Simulation summary

Crystal & Space group & Method & Average DOS within approximately ±0.2 eV of the Fermi level [states/eV per atom] \\
\hline
TaWMo$_{2}$P$_{4}$ & Pmm2, No. 25 & revPBE & 0.377 \\